Calculated properties

1. Ca3PbSn2 [Cmcm, #63]: r²SCAN enthalpy of formation -0.72 eV atom⁻¹
2. Y3B4F2 [Immm, #71]: r²SCAN enthalpy of formation -1.67 eV atom⁻¹
3. BaTbMn2O5 [P4/mmm, #123]: r²SCAN enthalpy of formation -2.83 eV atom⁻¹
4. CdSb2Te4 [R-3m, #166]: r2SCAN+rVV10 enthalpy of formation -0.22 eV atom⁻¹